Simulation summary

At the HSE06 (partly with r2SCAN force constants) + T-matrix and Boltzmann transport level, Pb on C's site in 3C-SiC (F-43m) (neutral, 1e20 defects/cm³) (remark: the same calculation in r2SCAN missed its lab check) shows a phonon thermal conductivity at 300 K with the defect's mass mismatch but unchanged force constants of 165 W/m-K and a lattice thermal conductivity at 300 K with defect scattering from force-constant changes only of 304 W/m-K.